Within revPBE, a two-dimensional (2D) nanosheet of SnSb2S2Te2 (remark: doubtful: the k-points may have missed a band edge, or a crossing of bands) is found to have a valence band maximum below the vacuum level of 5.1 eV.